Calculated properties

[WC] potassium thallium silver hydride KTl2AgH4 (Imm2) (remark: doubtful: the cell and its end members may not have kept one structure): energy of mixing from Tl3AgH4 and K3AgH4 in the Imm2 structure = -9.303 meV/atom